Within r2SCAN molecular dynamics, the recoil ejection of SiF from the surface of α-cristobalite SiO2(101) surface with 4.9 F atoms per nm² (kick along the outward normal to the group SiF as a whole, which has 3 Si-O bonds to the surface and whose Si lies 1.45 Å below the highest atom, 1.63 nm² cell at 0 K, one trajectory after a recoil of 24.24 eV) is found to have an atomic-sphere magnetic moment of the SiF group at t = 5.45 fs of 0.00 μ_B, an atomic-sphere magnetic moment of the SiF group at t = 11.11 fs of 0.00 μ_B, an atomic-sphere magnetic moment of the SiF group at t = 18.4 fs of 0.34 μ_B, an atomic-sphere magnetic moment of the SiF group at t = 26.95 fs of 0.24 μ_B, an atomic-sphere magnetic moment of the SiF group at t = 37.5 fs of 0.00 μ_B and an atomic-sphere magnetic moment of the SiF group at t = 48.12 fs of 0.00 μ_B.
An O atom (bonded to 2 In and 1 Ga; 3.44 Å from the defect) at an O vacancy (charge 0; the missing O was bonded to 1 In and 2 Ga; nearest metals Ga at 1.7 Å, In at 1.9 Å, Ga at 2.4 Å, In at 3.3 Å and Ga at 3.4 Å) in amorphous InGaZnO4 (cooled at 3 K/ps) was studied in DFT-r2SCAN (remark: such values missed their lab check; a learned potential made the glass; the sign means little, as η is near 1), where its ¹⁷O quadrupole coupling constant (C_Q) equals 4.19 MHz and its asymmetry parameter η of the electric field gradient tensor equals 0.99.